Calculated properties

Zr3Pt2PdZn3 (P31m), Al substituting for Zn, 1 in 9 by GGA-PBEsol -> substitution energy E_sub -0.66 eV
monoclinic Fe2P2O7 (iron(II) diphosphate) (#12), (010) face, thickness t = 8.0 Å by GGA-PBEsol -> net magnetic moment μ 0.73 Bohr magnetons per atom
hexagonal CaF2 (calcium difluoride) (#189) by HSE -> theoretical widest DOS gap near the Fermi level EF 9.301 eV, theoretical energy gap between occupied and unoccupied states 9.301 eV; vs lab value: CaF2 (Fm-3m): band gap = 11.8 eV (indirect)
PtNi3Al4 (I4/mmm), (100) surface, 8.2 Å film by BEEF-vdW -> theoretical VBM–CBM gap 0.00 eV
half-Heusler TiPtGe (#216), Sc at the Pt position (Sc_Pt), 1 of 8 replaced by GGA-PBEsol -> theoretical widest DOS gap near the Fermi level EF 0.324 eV, theoretical energy gap between occupied and unoccupied states 0.324 eV
orthorhombic Ag2CuSn2 (#69) by LDA -> near-Fermi-level density of states (DOS, window half-width ≈ 0.4 eV) 0.377 states/eV per atom
tetragonal Ta5Sb4 (#87) by r²SCAN -> lattice parameter a 10.31 angstrom, c 3.567 angstrom; vs lab value: a = 10.248, c = 3.546 Å (Ti5Te4 type)
trigonal RuIrPd (#156), neutral Ir vacancy defect (Vac_Ir) (site 1 of 2), pure-element reservoirs, 54-atom supercell by GGA-PBEsol -> formation energy 2.40 eV
tetragonal AgAlTe2 (silver aluminum ditelluride) (#122) by AM05 -> theoretical widest DOS gap near the Fermi level EF 1.174 eV, theoretical energy gap between occupied and unoccupied states 1.174 eV; vs lab value: band gap = 2.27 eV (chalcopyrite, 300 K)
Ta3AlC2 (P63/mmc), Bi substituting for Al, 1 in 8 by MACE-MPA-0 (machine-learned potential) -> substitution energy E_sub 2.11 eV
trigonal HfSn4S6Se4 (#156), neutral Se vacancy defect (Vac_Se) (site 3 of 4), 45 atoms per supercell by rVV10 -> theoretical widest DOS gap near the Fermi level EF 0.423 eV, theoretical energy gap between occupied and unoccupied states 0.423 eV
Hf5Se7Te3 (P3m1), V substituting for Hf (site 5 of 5), 1 in 15 by PBEsol+DMFT -> largest screened d-shell local moment in the paramagnetic phase 2.515 Bohr magnetons, largest instantaneous d-shell magnetic moment 2.844 Bohr magnetons
hexagonal Sc2SeS (#194), P at the Se position (P_Se), 1 of 8 replaced by r²SCAN -> near-Fermi-level density of states (DOS, window half-width ≈ 0.4 eV) 0.387 states/eV per atom
orthorhombic Co4RhNiAl6 (#44) by v2-sregTM -> spin polarisation in the vicinity of the Fermi level 33.16 %, largest single-site spin moment (m_max) 0.484 Bohr magnetons
β-MoSi2 (P6222), Nb substituting for Si, 1 in 18 by PET-OMAD-S (machine-learned potential) -> substitution energy E_sub 1.79 eV
Y2VO5 (C2/c), W substituting for Y (6-fold site), 1 in 8 by GGA-PBEsol -> M_tot per cell 7 Bohr magnetons, largest single-site spin moment (m_max) 1.069 Bohr magnetons